Calculations on the Cu2ZrS3(001) surface (space group C2/m, No. 12) (t_film = 6.4 Å) with hybrid DFT (HSE06) yield an ionization potential of 5.1 eV.
Calculations on the TlCdInBr6(11-20) surface (space group P312, No. 149) (t_film = 14.0 Å) with DFT (LDA) yield an ionization potential of 7.1 eV.
With hybrid DFT (HSE06), we obtain for the Cu2ZnO3(100) surface (space group Pmmn, No. 59) (t_film = 3.9 Å) an ionization potential of 6.0 eV.
With MS1, we obtain for the Mg3WO6(010) surface (space group P2_1/c, No. 14) (t_film = 10.6 Å) an ionization potential of 5.8 eV.
With mBEEF, we obtain for a neutral Zr vacancy (next to 4 S and 2 Se) in a sheet of Zr3S2Se4 (27-atom cell) (remark: doubtful) an ionization potential of 6.7 eV.
Calculations on the Mg2ZnO3(110) surface (space group Cmc2_1, No. 36) (t_film = 9.8 Å) with HSEsol yield an ionization potential of 7.0 eV.
With HISS, we obtain for the Ca4PbTe5(110) surface (space group I4/mmm, No. 139) (t_film = 9.5 Å) an ionization potential of 4.9 eV.
Calculations on the HfGeSe(100) surface (space group P4/nmm, No. 129) (t_film = 11.1 Å) with DFT (r2SCAN) yield an ionization potential of 4.5 eV.
With DFT-PBEsol, we obtain for the (110) surface of YSc2InN4 (space group Imma) (6.9 Å film) an ionization potential of 3.8 eV.
With DFT (r2SCAN), we obtain for the (10-11) surface of SrAg2Te2 (space group P-3m1) (7.1 Å film) an ionization potential of 4.7 eV.
With HSEsol, we obtain for a (11-20) surface slab of KYbS2 (ca. 8 Å thick, outermost potassium exchanged for cesium) (remark: 4f levels left out) an ionization potential of 4.8 eV.
Calculations on the barium orthogermanate(001) surface (space group I4/mmm, No. 139) (t_film = 12.9 Å) with MS-PBEl yield an ionization potential of 2.8 eV.
With mTASK, we obtain for a 2D sheet of HfSnPtSe6 an ionization potential of 6.1 eV.
Calculations on the calcium silicon nitride(110) surface (space group I-42d, No. 122) (t_film = 9.2 Å) with DFT-PBEsol yield an ionization potential of 4.5 eV.
With hybrid DFT (HSE06), we obtain for the Al2SiSe(110) surface (space group I-42d, No. 122) (t_film = 4.0 Å) an ionization potential of 5.6 eV.
Calculations on the (110) surface of LiBi3O4At2 (space group Amm2) (5.9 Å film) with DFT-PBEsol (remark: doubtful: the cell isn't fully relaxed) yield an ionization potential of 4.5 eV.
Calculations on the (001) surface of CsHg2GaSe4 (space group I222) (9.1 Å film) with SG4 yield an ionization potential of 5.4 eV.
With MS2, we obtain for the LiRhSe2(10-10) surface (space group P-3m1, No. 164) (t_film = 6.5 Å) an ionization potential of 5.6 eV.
Calculations on the Ba2Cu2HfS5(010) surface (space group C2/m, No. 12) (t_film = 3.9 Å) with DFT (r2SCAN) yield an ionization potential of 4.8 eV.
With DFT-PBEsol, we obtain for the RbPbTlBr6(11-20) surface (space group P312, No. 149) (t_film = 7.5 Å) an ionization potential of 6.7 eV.
With DFT (r2SCAN), we obtain for the BeZnSn2As4(100) surface (space group I-4, No. 82) (t_film = 11.4 Å) an ionization potential of 5.1 eV.
Calculations on the potassium dithiomolybdate(001) surface (space group C2/c, No. 15) (t_film = 8.2 Å) with hybrid DFT (HSE06) yield an ionization potential of 6.6 eV.
Calculations on the Cs4RuO4(100) surface (space group I4/m, No. 87) (t_film = 17.0 Å) with hybrid DFT (HSE06) (remark: not the ground state) yield an ionization potential of 2.4 eV.
With hybrid DFT (HSE06), we obtain for the L-Mg2NF(001) surface (t_film = 10.0 Å) an ionization potential of 4.7 eV.
Calculations on the VGaO3(10-10) surface (space group P6_3/mmc, No. 194) (t_film = 10.9 Å) with DFT (r2SCAN) yield an ionization potential of 4.8 eV.
With HSEsol, we obtain for a (11-20) surface slab of ScCuO2 (thickness ≈ 10 Å) an ionization potential of 5.0 eV.
Calculations on the In5NP2Sb2(11-20) surface (space group R3m, No. 160) (t_film = 8.4 Å) with DFT-PBEsol yield an ionization potential of 4.9 eV.
With sX-LDA, we obtain for a 2D sheet of Bi4Sb2SeTe8 (space group Cm, No. 8) (1-layer) (remark: doubtful) an ionization potential of 5.7 eV.
Calculations on a 2D sheet of ordered Hf0.5Zr0.5Se1.5Te0.5 (space group C2/m, No. 12) (1-layer) with HISS yield an ionization potential of 5.9 eV.
With DFT (r2SCAN), we obtain for the Ca3Cu2O5(010) surface (space group Immm, No. 71) (t_film = 7.6 Å) an ionization potential of 4.1 eV.
Calculations on the hexagonal LaH3O3(0001) surface (t_film = 9.5 Å) with DFT-PBEsol yield an ionization potential of 5.7 eV.
With DFT-PBEsol, we obtain for the monoclinic wolframite-type copper(II) tungstate(001) surface (space group P2/c, No. 13) (t_film = 10.0 Å) (remark: not the ground state) an ionization potential of 7.1 eV.